Within HSE06, LaNiO2 (P4/mmm) (+1.6% uniaxial strain along [001]) is found to have a D(E) averaged from about 0.2 eV below to about 0.2 eV above EF of 0.067 states/eV per atom, a spin polarization near the Fermi level of 72.06 %, a maximum local spin moment of 1.022 μ_B, an energy difference ΔE with respect to the unstrained lattice of 2.571 meV atom⁻¹ and a uniaxial stress σ (positive in tension) of 3.789 GPa. Within PBEsol, rhombohedral Rb4PtAs2 (R-3m) (external pressure of 1.5 GPa) is found to have a D(E) averaged from about 0.2 eV below to about 0.2 eV above EF of 0.888 states/eV per atom. Within PBEsol, BaNi3 (R-3m) is found to have a D(E) averaged from about 0.2 eV below to about 0.2 eV above EF of 0.920 states/eV per atom and a mean Fermi velocity ⟨vF⟩ of 2.746 10⁵ m/s. Within r2SCAN, rhombohedral Sc4IrNi2Zn (R-3m) (-0.5% [1-100] uniaxial strain) is found to have a D(E) averaged from about 0.2 eV below to about 0.2 eV above EF of 0.578 states/eV per atom, an energy difference ΔE with respect to the unstrained lattice of 0.221 meV atom⁻¹ and a uniaxial stress σ (positive in tension) of -0.704 GPa. Within r²SCAN+rVV10, orthorhombic CSe2 (Pbcn) (external pressure of 4 GPa) is found to have a calculated electronic band gap of 1.3 eV. Within r2SCAN, hexagonal CoAl3 (P63/mmc) (+2.25% [0001] uniaxial strain) is found to have a D(E) averaged from about 0.2 eV below to about 0.2 eV above EF of 0.190 states/eV per atom, an energy difference ΔE with respect to the unstrained lattice of 6.101 meV atom⁻¹ and a uniaxial stress σ (positive in tension) of 6.122 GPa. Within HSE06+D3(BJ), orthorhombic B3N2P (Fmm2) is found to have a calculated electronic band gap of 1.2 eV. Y3PdNiCuSi3 (P-6) was studied in SevenNet-0 (machine-learned potential), where its elastic stiffness c44 equals 29.60 GPa, its Poisson's ratio νH in the Hill approximation equals 0.411, its polycrystalline longitudinal elastic wave velocity vl equals 4.558 km/s, its transverse acoustic velocity vT in polycrystalline form equals 1.771 km/s and its elastic Debye temperature θD equals 228.1 K. hexagonal LaFe2Pb (P63/mmc) was studied in HSE06 (remark: doubtful: it includes the strain energy of another functional's geometry), where its E_f equals 0.2 eV/atom. Within SevenNet-l3i5 (machine-learned potential), orthorhombic Ta5CoRu5Pt (Imm2) is found to have a VRH shear modulus G of 28.75 GPa, a Hill Young's modulus EH of 83.07 GPa, a Poisson's ratio νH in the Hill approximation of 0.445, a polycrystalline longitudinal elastic wave velocity vl of 4.428 km/s, a transverse acoustic velocity vT in polycrystalline form of 1.395 km/s and an elastic Debye temperature θD of 189.3 K. Sn6C5Si5 (P3m1) was studied in r2SCAN, where its D(E) averaged from about 0.4 eV below to about 0.4 eV above EF equals 0.159 states/eV per atom. Mo3Te2S2 (C2/m) was studied in PBEsol, where its E_f equals -0.4 eV/atom. Within PBEsol, tetragonal Pt4Se (P-421c) is found to have an E_f of 0.1 eV/atom. orthorhombic Ta6W5Ru (Immm) was studied in MGGAC, where its calculated electronic band gap equals 0.0 eV. orthorhombic Ga4In4P5As3 (Pmm2) was studied in PET-OMat-S (machine-learned potential), where its VRH shear modulus G equals 33.82 GPa, its Hill Young's modulus EH equals 85.39 GPa, its Poisson's ratio νH in the Hill approximation equals 0.262, its estimated Vickers hardness (empirical correlation) equals 5.107 GPa, its polycrystalline longitudinal elastic wave velocity vl equals 4.726 km/s and its transverse acoustic velocity vT in polycrystalline form equals 2.682 km/s. trigonal Hg2Zn4SeTe5 (P3m1) was studied in PBEsol, where its elastic stiffness c44 equals 17.46 GPa, its Poisson's ratio νH in the Hill approximation equals 0.323, its polycrystalline longitudinal elastic wave velocity vl equals 3.353 km/s, its transverse acoustic velocity vT in polycrystalline form equals 1.715 km/s and its elastic Debye temperature θD equals 186.2 K.